## BaLaPt10 (Pmmm)
DFT-r2SCAN results
ε$_{2}$^inter(0.5 eV): 73
ε$_{2}$^inter(0.75 eV): 46
ε$_{2}$^inter(1 eV): 42
ε$_{2}$^inter(1.25 eV): 38
ε$_{2}$^inter(1.5 eV): 30
ε$_{2}$^inter(2 eV): 25

## monoclinic SnIn$_{6}$Ag$_{2}$ (No. 12)
DFT-r2SCAN results
ε$_{2}$^inter(0.5 eV): 138
ε$_{2}$^inter(0.75 eV): 96
ε$_{2}$^inter(1 eV): 75
ε$_{2}$^inter(1.25 eV): 46
ε$_{2}$^inter(1.5 eV): 31
ε$_{2}$^inter(2 eV): 18

## InF (Pnma)
r2SCAN+rVV10 results
ε$_{2}$^inter(0.5 eV): 0.42
ε$_{2}$^inter(0.75 eV): 0.01
ε$_{2}$^inter(1 eV): 0.04
ε$_{2}$^inter(1.25 eV): 1.7
ε$_{2}$^inter(1.5 eV): 3.9
ε$_{2}$^inter(2 eV): 5.1

## hexagonal CuNi$_{6}$Nb (No. 187)
DFT-r2SCAN results
ε$_{2}$^inter(3 eV): 21
ε$_{2}$^inter(5 eV): 9.3

## Sr2Ca3Ag2 (C2/m)
DFT-r2SCAN results
ε$_{2}$^inter(0.5 eV): 87
ε$_{2}$^inter(0.75 eV): 38
ε$_{2}$^inter(1 eV): 21
ε$_{2}$^inter(1.25 eV): 15
ε$_{2}$^inter(1.5 eV): 12
ε$_{2}$^inter(2 eV): 5.4

## orthorhombic ZnIr$_{6}$Zr$_{5}$ (No. 71)
DFT-r2SCAN results
ε$_{2}$^inter(3 eV): 19
ε$_{2}$^inter(5 eV): 14

## CaGaP (Pnma)
DFT-r2SCAN results
ε$_{2}$^inter(0.5 eV): 19
ε$_{2}$^inter(0.75 eV): 11
ε$_{2}$^inter(1 eV): 5.2
ε$_{2}$^inter(1.25 eV): 3.7
ε$_{2}$^inter(1.5 eV): 3.3
ε$_{2}$^inter(2 eV): 6.6

## hexagonal Fe$_{6}$LuGe$_{6}$ (No. 191)
DFT-r2SCAN results
ε$_{2}$^inter(3 eV): 16
ε$_{2}$^inter(5 eV): 13

## Mg4Zn2In5 (P2/m)
DFT-r2SCAN results
ε$_{2}$^inter(3 eV): 7.1
ε$_{2}$^inter(5 eV): 1.5

## InZrSe2 (P-3m1)
r2SCAN+rVV10 results
ε$_{2}$^inter(3 eV): 8.8
ε$_{2}$^inter(5 eV): 12

## hexagonal AlTiSc (No. 194)
DFT-r2SCAN results
ε$_{2}$^inter(3 eV): 12
ε$_{2}$^inter(5 eV): 4.9

## tetragonal Ga$_{3}$Cu$_{4}$PdY$_{2}$ (No. 115)
DFT-r2SCAN results
ε$_{2}$^inter(0.5 eV): 125
ε$_{2}$^inter(0.75 eV): 61
ε$_{2}$^inter(1 eV): 38
ε$_{2}$^inter(1.25 eV): 25
ε$_{2}$^inter(1.5 eV): 14
ε$_{2}$^inter(2 eV): 7.6

## orthorhombic Cu$_{10}$LaCa (No. 47)
DFT-r2SCAN results
ε$_{2}$^inter(3 eV): 9.4
ε$_{2}$^inter(5 eV): 5.9

## hexagonal Al$_{3}$Cu$_{2}$NiSc$_{3}$ (No. 189)
DFT-r2SCAN results
ε$_{2}$^inter(0.5 eV): 27
ε$_{2}$^inter(0.75 eV): 50
ε$_{2}$^inter(1 eV): 27
ε$_{2}$^inter(1.25 eV): 30
ε$_{2}$^inter(1.5 eV): 28
ε$_{2}$^inter(2 eV): 22

## tetragonal CuRh$_{3}$Mg$_{4}$ (No. 139)
DFT-r2SCAN results
ε$_{2}$^inter(0.5 eV): 33
ε$_{2}$^inter(0.75 eV): 47
ε$_{2}$^inter(1 eV): 34
ε$_{2}$^inter(1.25 eV): 30
ε$_{2}$^inter(1.5 eV): 24
ε$_{2}$^inter(2 eV): 16

## tetragonal Co$_{6}$Fe (No. 139)
DFT-r2SCAN results
ε$_{2}$^inter(0.5 eV): 53
ε$_{2}$^inter(0.75 eV): 22
ε$_{2}$^inter(1 eV): 16
ε$_{2}$^inter(1.25 eV): 6.6
ε$_{2}$^inter(1.5 eV): 6.5
ε$_{2}$^inter(2 eV): 11

## cubic Pu$_{3}$CSb (No. 221)
DFT-r2SCAN results
ε$_{2}$^inter(3 eV): 10
ε$_{2}$^inter(5 eV): 9.5

## Ni3VS4 (P-43m)
DFT-r2SCAN results
ε$_{2}$^inter(0.5 eV): 19
ε$_{2}$^inter(0.75 eV): 18
ε$_{2}$^inter(1 eV): 14
ε$_{2}$^inter(1.25 eV): 5.9
ε$_{2}$^inter(1.5 eV): 4.8
ε$_{2}$^inter(2 eV): 8.7

## tetragonal Pt$_{2}$PdV (No. 123)
DFT-r2SCAN results
ε$_{2}$^inter(3 eV): 18
ε$_{2}$^inter(5 eV): 5.9

## tetragonal Ga$_{4}$CuRh$_{3}$ (No. 139)
DFT-r2SCAN results
ε$_{2}$^inter(0.5 eV): 73
ε$_{2}$^inter(0.75 eV): 37
ε$_{2}$^inter(1 eV): 32
ε$_{2}$^inter(1.25 eV): 37
ε$_{2}$^inter(1.5 eV): 32
ε$_{2}$^inter(2 eV): 15

## tetragonal Au$_{4}$Ca$_{3}$Sr (No. 123)
DFT-r2SCAN results
ε$_{2}$^inter(0.5 eV): 14
ε$_{2}$^inter(0.75 eV): 5.2
ε$_{2}$^inter(1 eV): 3.7
ε$_{2}$^inter(1.25 eV): 3.5
ε$_{2}$^inter(1.5 eV): 3.4
ε$_{2}$^inter(2 eV): 3.5

## tetragonal SnGaLa$_{6}$ (No. 123)
DFT-r2SCAN results
ε$_{2}$^inter(0.5 eV): 46
ε$_{2}$^inter(0.75 eV): 48
ε$_{2}$^inter(1 eV): 46
ε$_{2}$^inter(1.25 eV): 43
ε$_{2}$^inter(1.5 eV): 37
ε$_{2}$^inter(2 eV): 23

## Pt2Ag3Au3 (Immm)
DFT-r2SCAN results
ε$_{2}$^inter(3 eV): 8.9
ε$_{2}$^inter(5 eV): 4.9

## Mg5Pd4Au (P4/mmm)
DFT-r2SCAN results
ε$_{2}$^inter(3 eV): 6.0
ε$_{2}$^inter(5 eV): 3.4

## rhombohedral Zn$_{4}$PtRh$_{3}$ (No. 166)
DFT-r2SCAN results
ε$_{2}$^inter(0.5 eV): 21
ε$_{2}$^inter(0.75 eV): 16
ε$_{2}$^inter(1 eV): 15
ε$_{2}$^inter(1.25 eV): 13
ε$_{2}$^inter(1.5 eV): 13
ε$_{2}$^inter(2 eV): 16

## FeCoIrGa (F-43m)
DFT-r2SCAN results
ε$_{2}$^inter(0.5 eV): 15
ε$_{2}$^inter(0.75 eV): 11
ε$_{2}$^inter(1 eV): 9.3
ε$_{2}$^inter(1.25 eV): 6.0
ε$_{2}$^inter(1.5 eV): 13
ε$_{2}$^inter(2 eV): 32

## orthorhombic ScY$_{3}$Si$_{2}$ (No. 71)
DFT-r2SCAN results
ε$_{2}$^inter(0.5 eV): 28
ε$_{2}$^inter(0.75 eV): 18
ε$_{2}$^inter(1 eV): 15
ε$_{2}$^inter(1.25 eV): 14
ε$_{2}$^inter(1.5 eV): 18
ε$_{2}$^inter(2 eV): 19

## YSc2S2 (R-3m)
DFT-r2SCAN results
ε$_{2}$^inter(3 eV): 5.7
ε$_{2}$^inter(5 eV): 4.6

## orthorhombic Sn$_{4}$Ga$_{4}$In$_{3}$ (No. 38)
DFT-r2SCAN results
ε$_{2}$^inter(3 eV): 6.7
ε$_{2}$^inter(5 eV): 1.6

## Nb2Zn3Ga3 (Pmmm)
DFT-r2SCAN results
ε$_{2}$^inter(3 eV): 16
ε$_{2}$^inter(5 eV): 15

## orthorhombic Zn$_{3}$ZrMg (No. 63)
DFT-r2SCAN results
ε$_{2}$^inter(3 eV): 15
ε$_{2}$^inter(5 eV): 7.0

## InHf$_{2}$C MAX phase (No. 194)
DFT-r2SCAN results
ε$_{2}$^inter(0.5 eV): 18
ε$_{2}$^inter(0.75 eV): 20
ε$_{2}$^inter(1 eV): 23
ε$_{2}$^inter(1.25 eV): 19
ε$_{2}$^inter(1.5 eV): 17
ε$_{2}$^inter(2 eV): 17